Computed values

Hf2TiS2Se4, two-dimensional crystal by MS-B86bl => calculated largest energy gap near the Fermi level 0.474 eV, calculated ε(lowest unoccupied) − ε(highest occupied) 0.474 eV
Mg5PbNb2Ir8 (Fmm2), near configuration by r2SCAN meta-GGA => minimum Pb–Pb separation 3.296 Å
CaAgCuSi2(1 0 0) surface (I-4m2), slab thickness = 8.2 Å by HSE06 hybrid DFT (remark: doubtful: it includes the strain energy of another functional's geometry) => surface energy per unit area 1.12 J/m2
δ-Pd2Al3(10-10) surface (P-3m1), slab thickness = 10.9 Å by r²SCAN+rVV10 => surface energy per unit area 2.15 J/m2
Sn4TeSe3 (Pm-3m) by DFT-LDA (remark: doubtful: differences from other cells or methods may come from unequal k-meshes, smearings or other settings) => highest Gamma-point phonon wavenumber of the calculated cell 124.2 cm-1
Sc2In3N5(11-20) surface (R3m), slab thickness = 3.5 Å by HSE06 hybrid DFT => CBM depth below vacuum 2.73 eV
chalcopyrite CdSiP2 by MS1 => V/N 21.3 A^3/atom
Ba2Sn3O8 (C2/m) by r2SCAN meta-GGA => V/N 16.3 A^3/atom